First-principles data

Sr2NiAl2Ga (P-6m2) was studied in HSE06, where its theoretical band gap equals 0.00 eV.
Cd2Zn4S3Se3 (P3m1) (+1% biaxial strain in the (10-10) plane, other dimensions held) was studied in r2SCAN, where its theoretical band gap equals 1.12 eV.
Within r2SCAN, InAlPAs (R3m) (external pressure of 1 GPa) is found to have a theoretical band gap of 1.73 eV.
Within PBEsol, Zr2Ti (I4/mmm) is found to have a theoretical band gap of 0.00 eV.
Within LDA, TaPd2 (Immm) ((001) in-plane biaxial strain of +3.6%) is found to have a theoretical band gap of 0.00 eV.
AlGa2P3Ge3S3 (P31m) was studied in HISS, where its theoretical band gap equals 1.89 eV.
AgAl7 (Fmmm) was studied in MS-PBEl, where its theoretical band gap equals 0.00 eV.
Ba2InPO6 (Fm-3m) was studied in HISS+SOC, where its theoretical band gap equals 3.57 eV.